3C-CSi, at 10 GPa
functional: PW91
hole effective mass (harmonic mean over directions): 0.518 m0
lab value: CSi (3C, F-43m) at ambient pressure: hole mass = 0.45 m_e

ScCuS2 (scandium copper sulfide) (space group P3m1, No. 156), +0.8% [0001] uniaxial strain
functional: rev-vdW-DF2
hole effective mass (harmonic mean over directions): 0.483 m0
strain energy: 0.424 meV/atom
uniaxial stress σ (positive in tension): 0.995 GPa

rock salt MgS, +2% isotropic strain within the (001) plane
functional: PBE
hole effective mass (harmonic mean over directions): 0.492 m0

rock salt BaSe (space group Fm-3m, No. 225)
functional: LDA
hole effective mass (harmonic mean over directions): 0.431 m0

Cd3MgS4 (cadmium magnesium sulfide) (space group P-4m2, No. 115)
functional: r2SCAN+D3(BJ)
hole effective mass (harmonic mean over directions): 0.459 m0

ScInN2 (scandium indium nitride) (space group R3m, No. 160), at 2.5 GPa
functional: vdW-DF-cx
hole effective mass (harmonic mean over directions): 0.912 m0

marcasite-type OsSb2
functional: GLLB-SC
hole effective mass (harmonic mean over directions): 0.378 m0

MgPb2S2Se (space group I4/mmm, No. 139)
functional: PBE
hole effective mass (harmonic mean over directions): 0.417 m0

ceria (CeO2)
functional: WC
hole effective mass (harmonic mean over directions): 1.311 m0

zinc blende AsGa, at 6 GPa
functional: RPBE
hole effective mass (harmonic mean over directions): 0.129 m0
lab value: AsGa (F-43m) at ambient pressure: hole mass = 0.45 m_e (300 K)

wurtzite OZn, -1.5% isotropic strain within the (0001) plane
functional: PBE
hole effective mass (harmonic mean over directions): 0.439 m0
lab value: unstrained OZn (wurtzite, P63mc): hole mass = 0.59 m_e

3R-CuO2Rh
functional: PBE
remark: doubtful
hole effective mass (harmonic mean over directions): 2.264 m0

cubic BN, +1% isotropic strain within the (001) plane
functional: LDA
hole effective mass (harmonic mean over directions): 0.520 m0

KNa3O2 (potassium sodium oxide) (space group Pn-3m, No. 224)
functional: SCAN
remark: doubtful
hole effective mass (harmonic mean over directions): 4.986 m0

LiPN2 (space group I-42d)
functional: PBE
hole effective mass (harmonic mean over directions): 1.246 m0

GeMgO2 (space group R-3m, No. 166)
functional: PBEsol
hole effective mass (harmonic mean over directions): 0.497 m0
GH: 63.19 GPa
VRH Young's modulus: 164.3 GPa
elastic stiffness constant C11: 213.2 GPa
elastic stiffness constant C12: 78.25 GPa

zinc blende TeZn, at 0.5 GPa
functional: PBE+U
hole effective mass (harmonic mean over directions): 0.208 m0
lab value: TeZn (zinc blende, F-43m) at ambient pressure: hole mass = 0.6 m_e (single value)

Al3P2Sb (space group I-4m2), on the lattice of Ga3P2Sb
functional: PBE
remark: doubtful
hole effective mass (harmonic mean over directions): 0.263 m0

defect chalcopyrite Al2CdS4 (space group I-4, No. 82)
functional: PW91
remark: doubtful
hole effective mass (harmonic mean over directions): 2.070 m0

GaAlN2 (space group R3m), -0.8% biaxial strain in the (0001) plane
functional: PBE
hole effective mass (harmonic mean over directions): 0.506 m0

CsK3F4 (cesium potassium fluoride) (space group Pm-3m, No. 221)
functional: PBE
remark: doubtful
hole effective mass (harmonic mean over directions): 1.498 m0

AgCl6Cs2Sb double perovskite (space group Fm-3m, No. 225), +1.2% isotropic strain within the (111) plane
functional: PBEsol
hole effective mass (harmonic mean over directions): 0.374 m0
strain energy: 0.889 meV/atom
⟨σ∥⟩ (tension positive): 0.445 GPa

ZnSiN2 (space group R3m), +1.5% biaxial strain in the (0001) plane
functional: vdW-DF
hole effective mass (harmonic mean over directions): 0.502 m0
strain energy: 5.051 meV/atom
⟨σ∥⟩ (tension positive): 4.759 GPa

C (space group Fd-3m, No. 227)
functional: PBEsol
hole effective mass (harmonic mean over directions): 0.341 m0
lab value: hole mass = 0.75 m_e (diamond, 298 K)